Calculated properties

crystal & system & theory & remark & net Bader charge of the tungsten atom in the ground state [e] & Q_Bader of W (final state, incl. core-hole charge) [e] \\
\hline
bare W(110) & surface W atom (bonded to 10 W, and to C and Ru of the adsorbate; level with the adsorbate-free surface's top heavy atom) beside intact adsorbed RuCp2, coverage 0.88 per nm² & r2SCAN on r2SCAN+rVV10 geometries & partly dissociated, with a bond stretched by over 18% & 0.23 & -0.37 \\